compound & symmetry & case & functional & remark & result \\
\hline
a parallel bilayer of PtSe2 in AbC AbC stacking & - & sites lettered from the bottom, anions in capitals & HSE06 on r2SCAN+rVV10 geometries & not checked against measurements & theoretical band-gap energy 1.07 eV \\
fcc Cu Σ7 (321)[-111] symmetrical tilt boundary containing Ti & - & 1 solute atom per 0.96 nm² & RPBE & only its sign in r2SCAN was checked against measurements & change in Griffith work of interfacial separation per solute atom (Rice-Wang, negative if embrittling), solute kept at the site where cleavage finds it 0.78 eV \\
gas-phase reaction MoOF4 + cyclo[NHSiH2NHSiH2] → Mo(cyclo[NSiH2NHSiH2])(OH)F4 & - & second reactant: a molecular model of a silazane ring of two Si; surface modeled: silicon nitride & ωB97M-V//ωB97X-D3(BJ) & not checked against measurements; a structure keeps a stray imaginary mode & enthalpy of the singlet transition state relative to the separated reactants at 298 K 136.3 kJ/mol \\
Cu substituting for Ru at the coincidence interface of RuAl(110) with N-terminated TiN(111) & - & one solute atom per 1.64 nm², matched at 13:21 surface cells, rotated by 11.3°, TiN strained by 1.7% and -1.2% & RPBE & the same calculation in r2SCAN missed its lab check; an idealized interface, with no sites tried inside the TiN & change in ideal work of separation per segregant atom, Rice-Wang thermodynamic model, segregant on the TiN fracture surface (negative if embrittling) 0.86 eV \\
OH-terminated amorphous HfO2 (6.7 OH nm⁻²) & - & reaction HfCl4 → HfCl3* + Cl* at a full inhibitor layer of 2,2,6,6-tetramethyl-3,5-heptanedione (enol) (bound by Hthd + OH* → C11H19O2* + H2O; 1.7 per nm²), 1.19 nm² supercell & rev-vdW-DF2//r2SCAN+rVV10 & not checked against measurements; in the adsorbed product the ligand only bridges to the surface; one patch of a glass that a learned potential made & reaction energy from the separated reactants to the adsorbed products -0.54 eV \\
TiCl4 adsorbed on Ir(111), with a quarter layer of O in fcc hollows (2×2) & - & coverage 0.98 per nm², intact & rev-vdW-DF2 & not checked against measurements & energy of adsorption, negative when adsorption is favorable -1.82 eV \\
clean Ru(0001) & - & reaction Ti(NMe2)4 → Ti(NMe2)3* + NMe2* (Ti(NMe2)4 = tetrakis(dimethylamido)titanium) at a full inhibitor layer of butanethiol (bound by BuSH → C4H9S* + ½ H2; 5.7 per nm²), 1.57 nm² supercell, gas pressure 10 Pa & transition-state theory on optB88-vdW//r2SCAN+rVV10 & not checked against measurements; a surface atom is drawn up, over an unknown barrier; from a constrained structure, not a true saddle; the final products' energy is unknown; the top may be a constrained point on the way into the layer; with estimated vibrations & log10 of the site-normalized net reaction rate in s⁻¹ at 150 °C, with competing channels neglected -83.3; log10 of the site-normalized net reaction rate in s⁻¹ at 250 °C, with competing channels neglected -68.7; log10 of the site-normalized net reaction rate in s⁻¹ at 350 °C, with competing channels neglected -58.7 \\
the reaction CH2OH* → CHOH* + H* on Si-terminated IrSi(011) (axes b < a < c) & - & - & rev-vdW-DF2 & - & C-H separation at the saddle point for the dissociating bond 1.65 angstrom; absolute value of the transition-state imaginary frequency, frozen slab 485 1/cm; net Bader charge of the adsorbate at the transition state -0.48 e; ZPE correction to E_a,fwd -0.15 eV \\
c-diindium trioxide & - & substitutional molybdenum impurity at the indium site, In site with 6 O ligands, mean bond length 2.19 Å, net spin moment 1 μB when the charge is +2 and 2 μB when it is +1, metastable geometry at charge +2 & DD-r2SCAN + one-dimensional multiphonon theory with HSE06 coupling & from an extrapolated curve; other routes probably dominate; such values missed their lab check badly, and real capture can be far faster & direct NMP electron capture cross section, 300 K, charge state +2 8.9e-15 cm² \\
CHNH(ads) on Mo(111) & - & - & rev-vdW-DF2 & - & minimum adsorbate–surface C–Mo distance 2.17 angstrom; minimum adsorbate–surface H–Mo distance 2.17 angstrom; minimum adsorbate–surface N–Mo distance 2.25 angstrom; C-H bond length of the adsorbed species 1.14 angstrom; C-N bond length of the adsorbed species 1.46 angstrom; N-H bond length of the adsorbed species 1.03 angstrom \\
otherwise hydrogen-covered germanium (001)-(2×1) surface & - & reaction Si2H6(g) → SiH3* + SiH3* (dissociative adsorption) at the two atoms of one dimer (bare Ge and bare Ge), 2.56 nm² surface cell & rev-vdW-DF2//r2SCAN+rVV10 & r2SCAN+rVV10 missed its lab check on barriers & E_a from the adsorbed state 0.38 eV; energy of the transition state above the separated reactants -0.02 eV; reverse reaction barrier 1.72 eV; overall barrier height, largest energy difference between any state and a later, higher one 0.38 eV \\
gallium(III) antimonide-I & - & migration of the hydrogen interstitial, path: the lowest for long-range travel, charge +1 & DFT-PBEsol & a rival form or path lies close; not checked against measurements & lowest principal value of the migration dipole tensor, P_saddle − ⟨P_ground⟩ with the ground state averaged over its orientations (positive when it dilates the lattice) -3.1 eV; intermediate principal value of the saddle-point elastic dipole tensor relative to the orientation-averaged ground state (positive = expansive) -1.8 eV; maximum eigenvalue of the elastic dipole difference P_saddle − ⟨P_gs⟩, with ⟨ ⟩ the average over orientations (positive = expansive) -0.8 eV \\
a-InGaZnO4 (low density, 5.24 g/cc) & - & Zn atom (neighbours O at 1.86, 2.06 and 2.08 Å; H at 1.59 Å; nearest metal In at 2.96 Å; 1.59 Å from the defect) at interstitial H (charge -1; as H on metal; nearest metals Zn at 1.6 Å, Zn at 1.7 Å, In at 3.3 Å, Zn at 3.4 Å and Zn at 3.4 Å) & HSE06 on r2SCAN geometries & such values missed their lab check; a learned potential made the glass; usually not the lowest form at this charge; the sign means little, as η is near 1 & ⁶⁷Zn NQCC (C_Q) 26.4 MHz; η_Q 0.98 \\
W-site-doped 2H-WS2 (P63/mmc) with an atomic ratio Ta/(W + Ta) of 3.12% (5.7×10²⁰ cm⁻³) & - & layered crystal in bulk form, neutral dopant superlattice, r2SCAN+rVV10 cell parameters of the undoped host, SOC excluded & TASK on r2SCAN+rVV10 geometries & not checked against measurements & Fermi energy measured down from the top of the valence band in the dopant-free host with as many holes and a uniform neutralizing background 0.371 eV \\
gaseous V(O)Me3⁻ & - & doublet, anion of: trimethyloxovanadium & ωB97X-D3(BJ) & - & distance between V and O 1.598 angstrom; shortest V–C bond length (central atom to ligand) 2.090 angstrom; max. central atom-ligand distance d(V-C) 2.115 angstrom; minimum bond angle θ(C–V–C) 101 degrees; maximum C-V-C angle 112 degrees; smallest C–V–O bond angle 106 degrees \\
CH2CO(ads) on Rh(211) & - & - & rev-vdW-DF2 & this method missed its lab check on binding energies & Gibbs free energy change on adsorption (harmonic) at 200 °C and 10 Pa -0.73 eV; Gibbs free energy change on adsorption (harmonic) at 300 °C and 10 Pa -0.44 eV; Gibbs free energy change on adsorption (harmonic) at 400 °C and 10 Pa -0.17 eV \\
the gas-phase reaction TiCpCl3 → TiCl3 + Cp & - & - & CCSD(T)//PBE0-D3(BJ) & not checked against measurements & 298 K enthalpy of reaction 329.9 kJ/mol \\
amorphous organosilica (SiCOH) with a quarter of its siloxane linkages replaced by Si-CH2-Si (represented by Si32C16O48H32) & - & one Kr atom, bottleneck in one cell, ring of 10 Si + 3 C + 7 O, center 1.6 Å from the closest atom of the pristine glass, closest contact d(Kr–H) = 2.42 Å & r2SCAN+rVV10 & the glass is a bond-switching model & hop length 6.7 angstrom; maximum net displacement of a glass atom in the jump over the barrier 0.4 angstrom; E_m of that single hop from its higher-energy site (coarser settings) 1.01 eV; energy barrier for that single jump from its lower-energy side at coarser settings 1.81 eV \\
anatase titanium(IV) oxide & I41/amd & substitutional copper impurity at the titanium site, charge -2, spin 1/2, about C2v symmetry, nucleus: Ti with 6 O at 1.85 to 2.01 Å, 3.72 Å from the atom with the most spin, mean of 2 alike & hybrid DFT (HSE06) & - & spin-up minus spin-down electron count in the atom's Voronoi cell 0.009 electrons; N_p↑ − N_p↓ in the atom's PAW sphere 0.001 electrons; atomic d spin population ρ_d (PAW sphere) 0.009 electrons \\
hexagonal Be2Hf & P6/mmm & DFT-r2SCAN optimised crystal structure & r2SCAN + Boltzmann transport with a constant mean free path & this method missed its lab check; the lattice has imaginary phonons at 295 K in one or more functionals & ordinary Hall effect (OHE) coefficient in a weak a-axis magnetic field at 295 K (negative for electrons) 0.615 ×10⁻¹⁰ m³/C; low-field ordinary Hall coeff. (295 K, B ∥ c, n-type negative) 3.04 ×10⁻¹⁰ m³/C; ordinary R_H at 295 K (low-field limit, directional average, negative if electron-like) 1.43 ×10⁻¹⁰ m³/C \\
elementary step CHC(CH)N* + * → CHCCH* + N* on CoSi2(111) with Si termination & - & - & harmonic transition-state theory on r2SCAN+rVV10//rev-vdW-DF2 & the same calculation in rev-vdW-DF2 missed its lab check on barriers; the surface itself rearranges; a much lower path may exist & base-10 logarithm of the forward reaction rate constant in s⁻¹ at 200 °C -4.9; base-10 logarithm of the forward reaction rate constant in s⁻¹ at 300 °C -1.7; base-10 logarithm of the forward reaction rate constant in s⁻¹ at 400 °C 0.7; 300 °C reverse rate constant per site at unit coverages, log10(k/s⁻¹) 5.7 \\
polar dissociation of an isolated CH2NH2 molecule to NH2⁻ and CH2⁺ by electron impact & - & parent molecule: aminomethyl radical & ωB97M-V//ωB97X-D3(BJ) & not checked against measurements & reaction threshold energy from thermochemistry at 0 K 14.01 eV \\
regular Ga-O bonding site near the all-amorphous interface of HfO2 on InGaZnO4 & - & 1.4 Å into the amorphous InGaZnO4 from interface 1, total charge 0, reaction: among the atoms of Ga-O + HF, a step that breaks Ga-O, In-O, In-O, In-O, In-F, In-O, In-O, Zn-O, Zn-O, O-Hf, O-Hf and Hf-O and forms Ga-F, Ga-O, Ga-O, Ga-O, In-O, In-O, In-O, In-O, Zn-O, O-Hf, Hf-O, Hf-O and Hf-H & hybrid DFT (HSE06) & one path at one site in one model; a more direct path may be much lower; may include a change elsewhere in the stack; not checked against measurements & E_TS − E(site⁰) − E(HF, gas) 0.48 eV \\
zinc-blende Ge0.5Si0.5 & F-43m & substitutional phosphorus impurity at the silicon site, ordered model, q = +1 & DFT (r2SCAN) & - & P displacement from the ideal lattice site 0.00 angstrom \\
orthorhombic Al4LuNi & Cmcm & r2SCAN-relaxed structure, a < c < b & DFT (r2SCAN) & - & ballistic conductance per unit area across the (001) plane 0.498 ×10¹⁵ S/m²; ballistic conductance per unit area across the (100) plane 0.554 ×10¹⁵ S/m²; ballistic conductance per unit area across the (010) plane 0.288 ×10¹⁵ S/m²; ballistic conductance per unit area across the (110) plane 0.541 ×10¹⁵ S/m²; ballistic conductance per unit area across the (101) plane 0.550 ×10¹⁵ S/m²; ballistic conductance per unit area across the (011) plane 0.467 ×10¹⁵ S/m² \\
the gas-phase dissociative ionization e⁻ + Ru(C6H6)(chd) → Ru(chd)⁺ + C6H6 + 2 e⁻ & - & chd: 1,3-cyclohexadiene & B2GP-PLYP-D3(BJ)//ωB97X-D3(BJ) & not checked against measurements & reaction threshold energy from thermochemistry at 0 K 9.71 eV \\
amorphous In-Ga-Zn oxide (In:Ga:Zn = 3:1:2) & - & In atom (bonded to 5 O at 2.07 to 2.34 Å), defect-free, quenched sample 3 & HSE06 on r2SCAN geometries & such values missed their lab check, which had only other elements; a learned potential made the glass & C_Q(¹¹⁵In) -156 MHz \\
SiO2 layer on Si0.5Ge0.5(001) strained to match silicon in-plane & - & Si dangling bond (backed by two Si and one Ge, a model of the Pb1 centre) near the interface, 1.0 Å into the Si0.5Ge0.5 from interface 1, total charge +1, reaction: Si-H + H on an anion → bare Si + H2 & hybrid DFT (HSE06) & one path at one site in one model; the reactants have a lower arrangement; this method missed its lab check & reactant-state energy relative to the separated neutral dangling bond, H2 gas molecule and hole at the top of the Si0.5Ge0.5 valence band 0.36 eV \\
clean Mo(110) vs. a-Si3N4 bearing 4.3 NH2/nm² and 4.3 NH/nm² & - & initial uptake of dicarbonyl(methylcyclopentadienyl)(nitrosyl)molybdenum after the inhibitor bis(dimethylamino)dimethylsilane (100 Pa; a full layer wherever it stays), P_prec = 10 Pa & transition-state theory on optB88-vdW//r2SCAN+rVV10 (no better than guessing on published processes) & r2SCAN+rVV10 missed its lab check on sticking probabilities; first steps on ideal surfaces, not a film's selectivity; one patch of a glass that a learned potential made; the slab has a lower form; this approach missed its lab check on selectivity; uptake on Mo(110) is rough & log10 uptake rate on Mo(110) minus log10 uptake rate on Si3N4 at 150 °C 7.2; log10 uptake rate on Mo(110) minus log10 uptake rate on Si3N4 at 250 °C 5.8; log10 uptake rate on Mo(110) minus log10 uptake rate on Si3N4 at 350 °C 4.8 \\
H-Si(100) surface (2×1, 1 H on each dimer atom) & - & etch step F2(g) → F (on a further Si and a further Si) + F (on a further Si), with the surface's Si-Si and Si-Si parted (the first reaction of F2 near the Si-O back bond of (*O)(*Si)(*SiH)SiH; O inserted in one of its back bonds), 1.18 nm² surface cell & r2SCAN+rVV10 & its k-points omit Γ, so the gap may be too wide & theoretical E_gap (thin slab, incl. surface states, before reaction) 1.86 eV; theoretical energy gap E_g of the thin slab with its surface states after reaction, before product desorption 1.20 eV \\
the aqueous conversion of [Y(C6H4O2)(H2O)7]⁺ (capped square antiprismatic, singlet, ligand bound by 2 phenolic O) to [Y(C6H4O2)(H2O)6]⁺ (dodecahedral, singlet, ligand bound by 2 phenolic O) & - & balanced by liquid water; ligand, in any protonation state: catecholate & LC-ωPBE-D3(BJ)/SMD//B3LYP-D4 with no outer waters & not checked against measurements & ΔG⦵ at 25 °C -24.8 kJ/mol \\
near-interface V_O, SiO2 on Si-strained Si0.75Ge0.25(001) & - & a-SiO2 side, 2.1 Å from interface 2, site with 2 Si nearest neighbors & hybrid DFT (HSE06) & one site in one model & total spin moment in charge state +2 0.00 μB; d_min(Si–Si) across the vacancy, q = +2 5.74 angstrom \\